DFT results

According to Meep, on r2SCAN, monoclinic Cr3Se4 in C2/m has a polarization extinction ratio (PER) of the wire grid at 365 nm of 20.4 dB and a transmittance of the wire-grid polariser at a wavelength of 365 nm of 69 %. According to r2SCAN+U+rVV10, CrScBr6 in P-31c has a mean atomic volume of 28.5 Å³ per atom.